DFT results

| Compound | Symmetry | System | Theory | Remark | Principal ⁸⁹Y hyperfine value (smallest in size) [MHz] | Principal ⁸⁹Y hyperfine value (middle in size) [MHz] | Principal ⁸⁹Y hyperfine value (largest in size) [MHz] |
|---|---|---|---|---|---|---|---|
| α-Al2O3 | R-3c | Cl on O's site next to Y on Al's site, charge +2, spin 1/2, about C1 symmetry, nucleus: Y with 9 O at 2.07 to 3.01 Å and 1 Cl at 2.55 Å, part of the defect, 4.1 Å from the atom with the most spin | HSE06 | the isotropic part lacks core polarization | -6.17 | -6.24 | -15.0 |
| C-type yttrium sesquioxide | - | Al_Y-Al_Y complex, charge -1, spin 1/2, on the Y site with 6 O at a mean 2.28 Å and the Y site with 6 O at a mean 2.28 Å, about C1 symmetry, nucleus: Y with 6 O at 2.24 to 2.39 Å, 3.83 Å from the atom with the most spin | HSE06 | hardly checked against measurements for such a metal; the orbital term is left out, and may be large; the isotropic part lacks core polarization | -16.9 | -17.9 | -24.5 |